Computed values

Q: What does a collision-limit estimate on ωB97M-V//PBE0-D3(BJ) give for the gas-phase reaction SnH3(NEtMe) → SnH2(NEtMe) + H (remark: not checked against measurements)?
A: The log10 of an upper bound on the high-pressure rate constant in s⁻¹ at 200 °C is -16.3, the log10 of an upper bound on the high-pressure rate constant in s⁻¹ at 300 °C is -10.5 and the log10 of an upper bound on the high-pressure rate constant in s⁻¹ at 400 °C is -6.4.

Q: What does ωB97M-V/SMD//B3LYP-D4 with no outer waters give for [Pb(C2H4O7P2)(H2O)]²⁻(aq) (distorted pyramidal, with the ion at the apex, singlet, ligand bound by 3 phosphoryl O, protonated at alcohol O; ligand, in any protonation state: 1-hydroxyethane-1,1-diphosphonate)?
A: The lowest Wiberg bond order from Pb to the ligand's phosphoryl O is 0.25, the highest Wiberg bond order from Pb to the ligand's phosphoryl O is 0.41 and the WBI(Pb–OH₂) is 0.21.